formula & space group & system & theory & remark & result \\
\hline
Sr$_{4}$NiO$_{6}$ & R$\bar{3}$c & - & hybrid DFT (HSE06) & - & optical permittivity ε$_{opt}$ 4.42; n 2.10; refractive index anisotropy (Δn) 0.043; normal-incidence reflectance below the band gap 0.126; electronic dipole polarizability 19.9 Å³ per formula unit \\
9R-BaMnO3 & R-3m & - & r²SCAN+U & - & constant-volume specific heat (Cv, 298 K) 0.406 J/g·K \\
Ag4Au4In & I4/mmm & - & DFT (r2SCAN) & - & root-mean-square displacement of Ag along one axis at 298 K 0.107 Å; root-mean-square displacement of Au along one axis at 298 K 0.108 Å; root-mean-square displacement of In along one axis at 298 K 0.105 Å \\
strontium sulfoapatite (Sr$_{10}$(PO$_{4}$)$_{6}$S) & - & mobile holes (h⁺) & r²SCAN+SOC & The holes are so heavy that they may hop rather than move in bands, which the calculation assumes & S at carrier concentration 1e+18 cm⁻³ and T = 900 K 755 μV/K; S at carrier concentration 1e+19 cm⁻³ and T = 900 K 556 μV/K; S at carrier concentration 1e+20 cm⁻³ and T = 900 K 357 μV/K; S at carrier concentration 1e+21 cm⁻³ and T = 900 K 146 μV/K \\